Calculated properties

Crystal; Symmetry; Method; Volume [Å³/atom]
hexagonal MgZr4SiC2; P-6m2, hexagonal; SevenNet-0 (machine-learned potential); 17.8